Simulation summary

[r2SCAN+rVV10] LaSeF (space group Pnma): electron density of states mass = 5.0 m_e, effective density of conduction states at 300 K = 2.8e+20 per cm³, distance to the next conduction band = 0.00 eV, hole mass = 1.9 m_e, hole density of states mass = 5.3 m_e, effective density of valence states at 300 K = 3.1e+20 per cm³
[r²SCAN] Rb2TiO3 (space group Cmce): electron density of states mass = 4.2 m_e, effective density of conduction states at 300 K = 2.1e+20 per cm³, distance to the next conduction band = 0.00 eV, hole mass = 38 m_e, hole density of states mass = 25 m_e, effective density of valence states at 300 K = 3.1e+21 per cm³
[r2SCAN+rVV10] Fr2PCl7 (space group Fm-3m): electron density of states mass = 0.45 m_e, effective density of conduction states at 300 K = 7.5e+18 per cm³, distance to the next conduction band = 3.74 eV, hole mass = 1.3 m_e, hole density of states mass = 10 m_e, effective density of valence states at 300 K = 8e+20 per cm³
[r2SCAN+rVV10] C17H16BrNO3S (space group P-1): electron density of states mass = 12 m_e, effective density of conduction states at 300 K = 1e+21 per cm³, distance to the next conduction band = 0.14 eV, hole mass = 11 m_e, hole density of states mass = 8.1 m_e, effective density of valence states at 300 K = 5.8e+20 per cm³